Within HSE06+D3, C₄H₆N₂S₂Si [Pmmn] is found to have a mass density of 1.377 g cm⁻³, an average nearest-neighbour interatomic distance of 1.222 angstrom, a cell length a of 7.509 angstrom, a b lattice parameter of 10.21 angstrom, a c of 5.487 angstrom and a mean distance between the silicon site and the 4 closest atoms of 1.789 angstrom.